[HSE06 hybrid DFT] AlCuNiZr in F-43m: E_form = -0.53 eV atom⁻¹
[DFT (PBEsol)] Mo₂RuNb in P4/mmm: Debye temperature ΘD from the average sound velocity = 404.0 K
[PBEsol+DMFT] MgGa2TiO6 in R3: theoretical energy band gap = 4.67 eV
[PET-OMat-S (machine-learned potential)] TaWRu4 in Cmmm: lowest zone-center optical phonon frequency (negative if imaginary) = 60.62 cm⁻¹
[SevenNet-0 (machine-learned potential)] GaHf₂C in P6₃/mmc: C44 = 48.35 GPa, Poisson's ratio from the Hill-averaged bulk and shear moduli = 0.320, longitudinal wave speed cL in a polycrystal = 4.177 km/s, speed of sound (shear waves, polycrystal) = 2.150 km/s, Debye temperature ΘD from the average sound velocity = 280.5 K
[DFT (PBEsol)] IrCa₂H₅ in I4mm: lowest zone-center optical phonon frequency (negative if imaginary) = 151.9 cm⁻¹
[r2SCAN meta-GGA] Ac₂PH₂Br in P-3m1: εs = 15.3
[HISS] MnSn in P213: net spin moment = 2.07 μB/atom
[r2SCAN+D3(BJ)-ATM] AuCs₅I₄ in I4/mmm: theoretical energy band gap = 3.20 eV
[HSE12s] ordered LaSn₀.₂₅Ge₀.₇₅ in Cm, -1% equibiaxial strain in (010): DOS near EF (about ±0.2 eV) = 0.667 states/eV per atom, ΔE vs. the undeformed cell = 2.756 meV per atom, half-trace of the in-plane stress tensor (compression negative) = -1.517 GPa
[r2SCAN meta-GGA] Cs3Cd2Cl7 in I4/mmm: εs = 8.0
[AK13] InMgAgSe₃ in Cm: theoretical direct gap Eg,dir = 1.431 eV
[DFT (PBEsol)] TiRb₂BrCl₅ in I4mm: arithmetic mean of the Voigt and Reuss shear moduli = 6.91 GPa, Young's modulus E in the Hill approximation = 17.62 GPa, largest normal-mode wavenumber at the simulation cell's Brillouin-zone center = 330.8 cm⁻¹, ΔH_mix relative to Rb₂TiBr₆ (Fm-3m) and Rb₂TiCl₆ (Fm-3m) = 2.042 meV per atom, Poisson's ratio from the Hill-averaged bulk and shear moduli = 0.275, longitudinal wave speed cL in a polycrystal = 2.655 km/s
[DFT (PBEsol)] C40 tantalum digermanide, 15 GPa: lowest zone-center optical phonon frequency (negative if imaginary) = 78.13 cm⁻¹
[MACE-MPA-0 (machine-learned potential)] Ir2CuZn in P4mm, -1.5% uniaxial strain along [100]: lowest zone-center optical phonon frequency (negative if imaginary) = 104.8 cm⁻¹
[HSE06 hybrid DFT] In3AlSbAs3 in Pmm2, at 2 GPa: theoretical energy band gap = 0.72 eV